DFT (r2SCAN) gives Cl on S's site at the perfect screw dislocation in ZnS [F-43m] (Burgers vector 1/2⟨110⟩, line along ⟨110⟩, core structure: shuffle set, in the middle of a six-membered ring, one defect per 15.2 Å of line) a Cl nearest-neighbour distance at the dislocation core (q = +1) of 2.42 Å, a Löwdin charge on Cl at the dislocation core in charge state +1 of -0.62 e, a distance from the dislocation core center to the most stable site, q = +1 of 3.3 Å and an excess Voronoi volume of its most stable site in the clean dislocation core, for charge state +1 of -2.6 %.

DFT (r2SCAN) gives Cl on C's site at the Si core of the basal 90° Shockley partial in SiC [P63mc] (4H polytype, Burgers vector 1/3⟨1-100⟩, line along ⟨11-20⟩, glide plane (0001), core structure: glide set, with the double-period reconstruction, one defect per 12.3 Å of line) a nearest-neighbour distance of Cl in the bulk, charge state +3 of 2.28 Å and a Lowdin charge of Cl, bulk defect in charge state +3 of 0.12 e.